Simulation summary

With r2SCAN+rVV10, we obtain for tetragonal Ag2MgInTe4 (I-4, #82) an ε2 at 0.5 eV excluding the intraband (Drude) term of 12, an ε2 at 0.75 eV excluding the intraband (Drude) term of 7.5, an ε2 at 1 eV excluding the intraband (Drude) term of 3.4, an ε2 at 1.25 eV excluding the intraband (Drude) term of 1.9, an ε2 at 1.5 eV excluding the intraband (Drude) term of 0.96 and an ε2 at 2 eV excluding the intraband (Drude) term of 0.83.

With r2SCAN meta-GGA, we obtain for orthorhombic EuDyCuS3 (Pnma, #62) an electron effective mass of 0.83 m0.

With r2SCAN+U, we obtain for tetragonal LiCuCoF6 (P42nm, #102) a mean atoms-in-molecules (AIM) basin volume for Li of 3.0 Å^3, a mean atoms-in-molecules (AIM) basin volume for Cu of 8.7 Å^3, a mean atoms-in-molecules (AIM) basin volume for Co of 7.3 Å^3 and a mean atoms-in-molecules (AIM) basin volume for F of 12.8 Å^3.

With HSE06 hybrid DFT, we obtain for chalcopyrite-type zinc silicon diphosphide a calculated band-gap energy of 1.98 eV. Experiment gives ZnSiP2 (I-42d) a band gap of 2.14 eV (124 K, pseudodirect or indirect, weak, E perpendicular to c, possibly defect-related, absorption).

With r2SCAN+rVV10, we obtain for monoclinic Ni5CoSe12 (C2/m, #12) an unscreened plasma frequency of 2.33 eV, a square root of the mean-square Fermi velocity of 3.69 ×10⁵ m/s, a product of electrical resistivity ρ and carrier mean free path λ of 39.1 ×10⁻¹⁶ Ω m², a minimum plasma frequency of 2.07 eV, a ħω_p (max) of 2.47 eV and a best-axis ρλ of 36.2 ×10⁻¹⁶ Ω m².

Calculations on orthorhombic germanium disulphide (Fdd2, #43) with r2SCAN with spin–orbit coupling yield a VB spin splitting of 0.00 meV and a conduction-band spin splitting of 9 meV.

With r2SCAN meta-GGA, we obtain for monoclinic Ba8PdAgAu2 (P2/m, #10) an elastic stiffness C44 of 8.5 GPa, an elastic stiffness C55 of 8.7 GPa, an elastic stiffness C66 of 7.0 GPa, an elastic stiffness C15 of 0.3 GPa, an elastic stiffness C25 of 0.4 GPa and an elastic stiffness C35 of 0.2 GPa.

With r2SCAN+U+rVV10 shifted to the HSE06 gap, we obtain for trigonal RbBiMnI6 (P312, #149) a n∞ of 2.17, an electronic contribution to the dielectric constant of 4.70, a real part of the complex refractive index at 589 nm of 2.32, a long-wavelength birefringence of 0.073, a birefringence at 589 nm of 0.105 and an Abbe number Vd of 10.

With r2SCAN meta-GGA, we obtain for Eu3Ta2N6 (I4/mmm) a Eu-5d N(EF) per eV per Eu atom of 0.056, a Eu-4f N(EF) per eV per Eu atom of 2.09, a Ta-5d N(EF) per eV per Ta atom of 0.055 and a N-2p N(EF) per eV per N atom of 0.19.

Calculations on monoclinic ordered KNaPS3 (C2/m, #12) with r2SCAN+rVV10 yield a principal component of the electric field gradient at the potassium site of -1.85 ×10²¹ V/m², an asymmetry parameter of the electric field gradient at K of 0.83, a magnitude of e²qQ/h at the K site of 2.70 MHz, a max. NQR freq. (K) of 1.50 MHz, a principal component of the electric field gradient at the sodium site of -0.055 ×10²¹ V/m² and an asymmetry parameter of the electric field gradient at Na of 0.06.

With r2SCAN meta-GGA, we obtain for orthorhombic Mg3Pt2Ag (Cmmm, #65) a real relative permittivity (n² − k²) at 633 nm of -14 and an imaginary dielectric function ε2(633 nm) of 13.

With r2SCAN meta-GGA, we obtain for PbAl2GeO6 (C2/c) a b-axis hole effective mass of 5.0 m0, a mh* at 14° from [101] of 5.6 m0 and a mh* at 16° from [10−1] of 9.1 m0.

With r2SCAN meta-GGA, we obtain for monoclinic PdAgSb4 (P21/c, #14) a mean Bader effective charge QB of Pd of -0.53 e, a mean Bader effective charge QB of Ag of -0.23 e and a mean Bader effective charge QB of Sb of 0.19 e.

Calculations on monoclinic Pt2RhTe6 (C2/m, #12) with r2SCAN+rVV10 yield a real relative permittivity (n² − k²) at 633 nm of 9.1 and an imaginary dielectric function ε2(633 nm) of 19.

Calculations on tetragonal La3YAg4 (P4/mmm, #123) with r2SCAN meta-GGA yield an ε2 at 0.5 eV excluding the intraband (Drude) term of 44, an ε2 at 0.75 eV excluding the intraband (Drude) term of 34, an ε2 at 1 eV excluding the intraband (Drude) term of 26, an ε2 at 1.25 eV excluding the intraband (Drude) term of 19, an ε2 at 1.5 eV excluding the intraband (Drude) term of 14 and an ε2 at 2 eV excluding the intraband (Drude) term of 9.4.

Calculations on triclinic RbPuO3(SeO3) (P1, #1) with r2SCAN meta-GGA yield a magnetisation μ0M of 0.066 T.

Calculations on tetragonal Hf10NiSnSb4 (I422, #97) with r2SCAN meta-GGA yield a resistivity × MFP, worst axis of 39.7 ×10⁻¹⁶ Ω m².

With r2SCAN meta-GGA, we obtain for monoclinic Ag3Au6Ge (P21/m, #11) an Ag-4d N(EF) per eV per Ag atom of 0.051, an Au-5d N(EF) per eV per Au atom of 0.088, a Ge-4s N(EF) per eV per Ge atom of 0.10 and a Ge-4p N(EF) per eV per Ge atom of 0.51.

Calculations on tetragonal La4SnTe3 (I4/mmm, #139) with HSE06 hybrid DFT yield a calculated band-gap energy of 0.00 eV.

With HSE06 hybrid DFT, we obtain for trigonal KCoNpCl6 (P312, #149) a calculated minimum direct band gap of 2.73 eV.

With r2SCAN meta-GGA, we obtain for CrPd14Sn (P4/mmm) an unscreened plasma frequency of 4.11 eV, a square root of the mean-square Fermi velocity of 2.81 ×10⁵ m/s, a product of electrical resistivity ρ and carrier mean free path λ of 9.56 ×10⁻¹⁶ Ω m², a minimum plasma frequency of 3.68 eV, a ħω_p (max) of 4.31 eV and a best-axis ρλ of 8.90 ×10⁻¹⁶ Ω m².

With r2SCAN meta-GGA, we obtain for the 193Ir Mössbauer effect in orthorhombic Y2FeIrGa4 (Amm2, #38) an isomeric shift of iridium referred to Ir metal of 0.20 mm/s.

Calculations on cubic Sc2PdAg (Fm-3m, #225) with r2SCAN meta-GGA yield a K0 of 105 GPa.

Calculations on LiTlTmCl5 (C2/c) with r2SCAN+rVV10 (remark: 4f levels left out) yield an E_hull of 28 meV/atom, a crystallographic density Dx of 4.19 g/cm^3 and an E_form (SOC) of -2.156 eV atom⁻¹.